Calculated properties

Pb2In2STe4 (space group P-3m1) / SCAN+rVV10 / energy of formation: -0.36 eV/atom
Cu2GaScS4 (space group I-42m) / r²SCAN / energy of formation: -1.04 eV/atom
Pb6S3Se2Te (space group No. 156) / PBEsol / energy of formation: -0.39 eV/atom
BaCdW2O8 (space group I-4m2) / HSE06 / energy of formation: -2.16 eV/atom
Sr3CaSO3 (space group No. 38) / AM05 / energy of formation: -2.69 eV/atom
La2ZnSn (space group No. 25) / BLYP (remark: doubtful: it includes the strain energy of another functional's geometry) / energy of formation: -0.50 eV/atom
MgScB4 (space group No. 47), superlattice, 1/1 stacking / PBEsol / energy of formation: -0.52 eV/atom
AgCuZn2 (space group No. 139) / HSE06 (remark: doubtful: it includes the strain energy of another functional's geometry) / energy of formation: -0.05 eV/atom
LiCuS (space group No. 194) / SCAN / energy of formation: -0.81 eV/atom
InGaSe2 (space group No. 166) / PBEsol / energy of formation: -0.41 eV/atom
ScAl2F9 (space group No. 164) / RPA@r2SCAN / energy of formation: -3.94 eV/atom
LiCu2VS3Se (space group Cm) / MACE-MPA-0 (machine-learned potential) / energy of formation: -0.74 eV/atom
In4NPAs2 (space group No. 156) / LDA (remark: doubtful: it includes the strain energy of another functional's geometry) / energy of formation: -0.08 eV/atom
TiTaNbRu3 (space group No. 99) / r2SCAN+rVV10 / energy of formation: -0.49 eV/atom
Ta3Al5 (space group No. 42) / SCAN / energy of formation: -0.15 eV/atom
Ba2Y2AsP (space group No. 74) / PET-OMAD-S (machine-learned potential) / energy of formation: -0.88 eV/atom